Simulation summary

Formula; Symmetry; Method; Remark; Directional harmonic mean hole mass ⟨1/m_h*⟩⁻¹ [m_e]
orthorhombic AlN₄Sc₂Y; Cmme; DFT-PBEsol; doubtful: the gap is so narrow that the bands may be inverted; 0.366